Simulation summary

| Crystal | Space group | Functional | Result |
|---|---|---|---|
| CsPbBr2Cl | #63 | r²SCAN+rVV10 | Cs 5p PDOS per atom integrated over occupied states 6.0; cesium 5p band centre (filled states only, valence band top at zero) -6.87 eV; Pb 6s PDOS per atom integrated over occupied states 2.0; lead 6s band centre (filled states only, valence band top at zero) -6.27 eV; Pb 6p PDOS per atom integrated over occupied states 1.3; Br 4p PDOS per atom integrated over occupied states 5.5 |
| intermetallic YCoIr2Ga4 | #166 | r²SCAN | Ga 4s PDOS per atom integrated over occupied states 1.1; centroid of the occupied Ga 4s PDOS (EF = 0) -7.43 eV; Ga 4p PDOS per atom integrated over occupied states 2.2; centroid of the occupied Ga 4p PDOS (EF = 0) -4.08 eV |
| intermetallic YCoSn2 | #2 | r²SCAN | Y 4d PDOS per atom integrated over occupied states 2.1; centroid of the occupied Y 4d PDOS (EF = 0) -2.38 eV; Co 3d PDOS per atom integrated over occupied states 8.0; centroid of the occupied Co 3d PDOS (EF = 0) -1.74 eV; Sn 5s PDOS per atom integrated over occupied states 1.4; centroid of the occupied Sn 5s PDOS (EF = 0) -7.76 eV |
| MgSiO3 (magnesium metasilicate) | #60 | r²SCAN | Si 3p PDOS per atom integrated over occupied states 0.9; silicon 3p band centre (filled states only, valence band top at zero) -4.36 eV; O 2p PDOS per atom integrated over occupied states 5.3; oxygen 2p band centre (filled states only, valence band top at zero) -2.57 eV |